Computed values

RPBE run on an In dangling bond (backed by two As and one O) near the interface of HfO2 on In-terminated InAs(001), 0.3 Å into the InAs from interface 1, the upper cation-terminated (001) face of InAs against HfO2, total charge 0, reaction: In• + HCl → In-Cl + H (remark: one path at one site in one model; the released atom ends up bonded, not free; not checked against measurements) finished: energy of the transition state with respect to the neutral dangling bond plus free HCl = 1.80 eV
DFT-r2SCAN run on Si dangling bond back-bonded to three C atoms near the Al₂O₃/4H-SiC(0001) interface, 0.8 Å into the 4H-SiC from interface 1, the Si face, (0001), of 4H-SiC against Al2O3, total charge 0, reaction: Si• + HCl → Si-Cl + H (remark: one path at one site in one model; a doubtful saddle; no saddle lies above both ends; not checked against measurements) finished: energy of the transition state with respect to the neutral dangling bond plus free HCl = 0.96 eV